Computed values

- zircon-type HfSiO$_{4}$, migration of the B interstitial, singly negative: DFT-HSE06 migration barrier (along [0 1 0]) 1.34 eV
- Cd3 Mg1 Te4 (P-43m), migration of the Te interstitial, path: the easiest: HSE06 on a learned potential's paths migration barrier 0.13 eV
- 4H-SiC, migration of the Ta interstitial, net charge 0, unpaired electrons: 1: RPA+ on HSE06's orbitals (remark: The program warned of lost_moment; this method missed its lab check) migration barrier (within the (0 0 1) plane) 1.91 eV
- β-Si$_{3}$N$_{4}$, migration of the H interstitial, singly positive: DFT-r2SCAN (remark: this method missed its lab check) migration barrier (along [0 0 1]) 1.22 eV
- bixbyite In$_{2}$O$_{3}$, migration of the N interstitial, triply positive: RPA+ on r²SCAN's orbitals (remark: this method missed its lab check) migration barrier (in all three dimensions) 0.93 eV
- zinc-blende AlAs, migration of the He interstitial, net charge 0: CCSD(T) embedded in RPA+ migration barrier (in all three dimensions) 0.74 eV
- corundum Al$_{2}$O$_{3}$, migration of the Ag interstitial, doubly positive, unpaired electrons: 1: RPA+ on HSE06's orbitals (remark: this method missed its lab check) migration barrier (in all three dimensions) 2.11 eV
- β-MoB$_{2}$ (R-3m), migration of the B interstitial, path: the easiest: r²SCAN on a learned potential's paths migration barrier 1.44 eV
- fluorite-type CaF$_{2}$, migration of the Zn interstitial, doubly positive: DFT-r2SCAN migration barrier (in all three dimensions) 2.06 eV
- orthorhombic Si$_{2}$N$_{2}$O, migration of the H interstitial, singly positive: DFT-r2SCAN migration barrier (along [0 0 1]) 1.61 eV, upper bound on the migration barrier (within the (1 0 0) plane) 1.65 eV, upper bound on the migration barrier (in all three dimensions) 2.23 eV
- rhombohedral YOF, migration of the H interstitial, singly positive: RPA+ on r²SCAN's orbitals (remark: this method missed its lab check) migration barrier (within the (0 0 1) plane) 0.45 eV
- ZrO2 (P21/c), Sn migration by the interstitial mechanism, monoclinic, charge 0: DFT-r2SCAN migration barrier (along [1 0 1]) 2.17 eV, upper bound on the migration barrier (in all three dimensions) 2.43 eV
- rutile TiO$_{2}$, migration of the P interstitial, net charge +5: DFT-r2SCAN (remark: In r2SCAN a form with the displaced host atom further from the guest, or the host further rearranged, lies up to 0.5 eV below the lowest compact form; this method missed its lab check) migration barrier (along [0 0 1]) 0.68 eV
- La2O3 (P-3m1), Zn migration by the interstitial mechanism, hexagonal, charge 0: DFT-HSE06 migration barrier (within the (0 0 1) plane) 0.71 eV
- HfO2, O migration by the vacancy mechanism, monoclinic, charge +2: DFT-HSE06 (remark: not checked against measurements) migration barrier (one hop, over the third shortest distance, 2.65 Å) 0.87 eV
- wurtzite AlN, migration of the Ga interstitial, triply positive: CCSD(T) embedded in RPA+ (remark: this method missed its lab check) migration barrier (within the (0 0 1) plane) 1.58 eV